Simulation summary

[vdW-DF-cx] Zr6Mn2FeRh3 (space group Cmmm) (remark: doubtful: it includes the strain energy of another functional's geometry): energy of mixing ΔE_mix (reference states: Zr2MnRh and Zr2FeRh, both in space group P4/mmm) = 1.466 meV atom⁻¹